DFT results

According to DFT (PBEsol), AgGaOS (Pmm2, #25) (-1.2% (010) biaxial strain) has a cell length a of 3.230 Å, a unit-cell parameter b of 3.682 Å, a lattice parameter c of 5.610 Å, a theoretical density of 5.615 g/cm^3, a nearest-neighbor distance averaged over all atoms of 2.091 Å and a minimum first-shell distance around S of 2.269 Å. According to DFT (r2SCAN), Pb2HfTiO6 (P4/mmm) (at 6 GPa) has a cell length a of 4.013 Å, a lattice parameter c of 7.943 Å, a theoretical density of 9.563 g/cm^3, a nearest-neighbor distance averaged over all atoms of 2.124 Å, a minimum first-shell distance around Ti of 1.897 Å and a first-shell Ti bond distance (max.) of 2.007 Å. According to DFT (PBEsol), LaYAl<sub>2</sub>O<sub>6</sub> (P4/mmm, #123) (P = 20 GPa) has a cell length a of 3.628 Å, a lattice parameter c of 7.249 Å, a theoretical density of 6.575 g/cm^3 and a nearest-neighbor distance averaged over all atoms of 1.954 Å. At the DFT-LDA level, La2Ag4PbGa (R-3m) shows a cell length a of 4.975 Å, a lattice parameter c of 24.10 Å, a theoretical density of 9.512 g/cm^3, a nearest-neighbor distance averaged over all atoms of 2.902 Å, a minimum first-shell distance around Pb of 3.124 Å and a first-shell Pb bond distance (max.) of 3.472 Å.